Simulation summary

Within r2SCAN+rVV10//rev-vdW-DF2, Zr(CH3O) on Al-terminated D0₂₃-ZrAl3(110) (remark: the same calculation in rev-vdW-DF2 missed its lab check) is found to have a reaction energy to form it from solid zirconium and gaseous CH4, H2O and H2 of -0.63 eV.
Within r2SCAN meta-GGA, F_i near the a-Al2O3/a-InGaZn4O7 interface (5.3 Å into the amorphous Al2O3 from interface 1, bonded to 2 Al at charge +1, bonded to 1 Al at charge -1, Fermi level at the VBM of amorphous InGaZn4O7, against F2 molecules) (remark: one site in one model; its depth differs with its charge; not checked against measurements) is found to have a defect formation energy E_f for q = -1 of -0.81 eV.
an interstitial O2 molecule in amorphous In-Ga-Zn oxide (In:Ga:Zn = 3:1:2) (at a site beside a void where it rests at charge 0 as a triplet O2 molecule, with O bonded to Zn at 2.27 Å, and O bonded to Zn at 2.13 Å, Fermi level at the conduction band minimum, against O2 gas) was studied in HSE06 (relaxed in HSE06) (remark: a learned potential made the glass; not checked against measurements, and a related check on crystals missed; without dispersion; one site in one model; includes a lasting rearrangement of the glass), where its E^f (q = -1) equals 0.47 eV and its E^f (q = -2) equals 0.17 eV.
Within optB88-vdW//rev-vdW-DF2, CH3CH2O adsorbed on Mo(110) precovered with 1.7 PhEt per nm² (1.75 nm² cell, PhEt: ethylbenzene) (remark: the same calculation in rev-vdW-DF2 missed its lab check on clean surfaces; the search may have missed a lower arrangement of the layer) is found to have a formation energy w.r.t. CH4(g) + H2O(g) + H2(g) of -0.12 eV.
Zn_i near the a-HfO2/a-In3GaZn2O8 interface (2.7 Å into the amorphous In3GaZn2O8 from interface 2, bonded to 4 O at charge +2, Fermi level at the VBM of amorphous In3GaZn2O8, against hcp Zn) was studied in r2SCAN meta-GGA (remark: one site in one model; includes a wider rearrangement of the stack; the defect moves or rebonds away from this site; not checked against measurements), where its defect formation energy E_f for q = +2 equals -3.47 eV.
atomic H adsorbed on Si-terminated C54-TiSi2(111) precovered with 1.7 C6H6 per nm² (1.82 nm² cell) was studied in r2SCAN+rVV10//rev-vdW-DF2 (remark: the same calculation in rev-vdW-DF2 missed its lab check on clean surfaces), where its formation energy E_f with respect to gaseous H2 equals -0.27 eV.
Within optB88-vdW//rev-vdW-DF2, TiO(CH3CH(CH3)O)3 on a TiN(100) surface with N and Ti atoms in its terminating layer (remark: the same calculation in rev-vdW-DF2 missed its lab check) is found to have a reaction energy to form it from solid titanium and gaseous CH4, H2O and H2 of -2.57 eV.
Within RPBE//rev-vdW-DF2, the SiH3 adsorbate on a tetragonal MoSi2(112) slab with Si termination and a pre-existing F adlayer of 9.7 atoms nm⁻² (in-plane cell area 1.24 nm²) (remark: the same calculation in rev-vdW-DF2 missed its lab check on clean surfaces; the surface itself rearranges; may include a further rebuilding of the surface) is found to have a ΔEf [SiH4(g)/H2(g) reference] of 0.43 eV and a change in adsorption energy relative to the clean surface (positive = weaker binding) of 0.94 eV.
Within HISS, interstitial H near the interface of Al2O3 on Si(001) (0.0 Å into the amorphous Al2O3 from interface 2, the lower (001) face of Si against Al2O3, bonded to 1 Si at charge +1, bonded to 1 Si at charge -1, Fermi level at the VBM of Si, against H2 molecules) (remark: one site in one model; not checked against measurements) is found to have a defect formation energy E_f for q = +1 of 0.12 eV and a defect formation energy E_f for q = -1 of 0.92 eV.
Within HISS, interstitial C near the interface of Al2O3 on 4H-SiC(0001) (4.0 Å into the amorphous Al2O3 from interface 2, the C face, (000-1), of 4H-SiC against Al2O3, bonded to 1 Al + 2 O at charge +2, bonded to 5 Al at charge -4, Fermi level at the VBM of 4H-SiC, against graphite) (remark: one site in one model; includes a wider rearrangement of the stack; its depth differs with its charge; not checked against measurements) is found to have a defect formation energy E_f for q = -3 of 11.55 eV.
Within optB88-vdW//rev-vdW-DF2, CH2C(C)CH2/NiAl(100) (Al-terminated) (remark: the same calculation in rev-vdW-DF2 missed its lab check) is found to have a ΔEf [CH4(g)/H2(g) reference] of 2.91 eV.
an O vacancy in amorphous In2O3 (in cells of 150 atoms) (mean over sites, Fermi level at the conduction band minimum, against ½O2) was studied in HISS (remark: a learned potential made the glass; not checked against measurements; some of its traps are shallow in r2SCAN, and may ionise in a larger cell), where its E^f (q = 0) equals 3.57 eV.